First-principles data

Ga2TeSeS (Cc, #9) was studied in r2SCAN+rVV10, where its shear modulus equals 21.1 GPa, its Young's modulus equals 52.1 GPa, its Poisson ratio equals 0.24, its density equals 4.77 g/cm³, its hydrostatic bulk modulus equals 32.2 GPa and its universal anisotropy index equals 0.36. Within r2SCAN+U+rVV10, MgNiCo$_5$O$_{12}$ (#1) is found to have a shear modulus of 57.2 GPa, a Young's modulus of 144 GPa, a Poisson ratio of 0.26, a density of 5.11 g/cm³, a hydrostatic bulk modulus of 73.0 GPa and a universal anisotropy index of 6.1. Mg$_{14}$FeVO$_{16}$ (#123) was studied in r2SCAN+U, where its shear modulus equals 125 GPa, its Young's modulus equals 302 GPa, its Poisson ratio equals 0.20, its density equals 3.87 g/cm³, its hydrostatic bulk modulus equals 169 GPa and its universal anisotropy index equals 0.05. Within r2SCAN, Sc$_5$MgGa$_3$ (#193) is found to have a shear modulus of 51.8 GPa, a Young's modulus of 126 GPa, a Poisson ratio of 0.22, a density of 4.22 g/cm³, a hydrostatic bulk modulus of 74.8 GPa and a universal anisotropy index of 0.14. PuCu$_2$ (#74) was studied in r2SCAN, where its shear modulus equals 29.3 GPa, its Young's modulus equals 78.7 GPa, its Poisson ratio equals 0.34, its density equals 11.6 g/cm³, its hydrostatic bulk modulus equals 80.7 GPa and its universal anisotropy index equals 0.32. Na2Pt(OH)6 (P-3) was studied in r2SCAN+rVV10, where its shear modulus equals 23.2 GPa, its Young's modulus equals 58.0 GPa, its Poisson ratio equals 0.25, its density equals 4.37 g/cm³, its hydrostatic bulk modulus equals 38.5 GPa and its universal anisotropy index equals 0.16. cubic sodium thiophosphate was studied in r2SCAN, where its shear modulus equals 5.2 GPa, its Young's modulus equals 14.5 GPa, its Poisson ratio equals 0.41, its density equals 2.23 g/cm³, its hydrostatic bulk modulus equals 26.7 GPa and its universal anisotropy index equals 14. In the lab, it shows a density of 2.2 g/cm³ (cubic, approximate value). Within r2SCAN+U, NaTiP2O7 (P21/c) is found to have a shear modulus of 36.9 GPa, a Young's modulus of 94.6 GPa, a Poisson ratio of 0.28, a density of 3.05 g/cm³, a hydrostatic bulk modulus of 68.7 GPa and a universal anisotropy index of 0.81. Within r2SCAN+rVV10, calcium monofluoride (#129) is found to have a shear modulus of 22.2 GPa, a Young's modulus of 56.4 GPa, a Poisson ratio of 0.27, a density of 2.30 g/cm³, a hydrostatic bulk modulus of 41.6 GPa and a universal anisotropy index of 0.42. Within r2SCAN, Zr$_4$N$_3$ (#12) is found to have a shear modulus of 124 GPa, a Young's modulus of 311 GPa, a Poisson ratio of 0.25, a density of 6.96 g/cm³, a hydrostatic bulk modulus of 211 GPa and a universal anisotropy index of 0.16. La$_2$AuIn$_2$ (#12) was studied in r2SCAN, where its shear modulus equals 26.1 GPa, its Young's modulus equals 68.5 GPa, its Poisson ratio equals 0.31, its density equals 8.17 g/cm³, its hydrostatic bulk modulus equals 59.8 GPa and its universal anisotropy index equals 0.24. Tm$_2$(C$_2$O$_4$)$_3$·6H$_2$O (#2) was studied in r2SCAN+rVV10, where its shear modulus equals 17.4 GPa, its Young's modulus equals 45.6 GPa, its Poisson ratio equals 0.31, its density equals 3.32 g/cm³, its hydrostatic bulk modulus equals 33.2 GPa and its universal anisotropy index equals 3.1.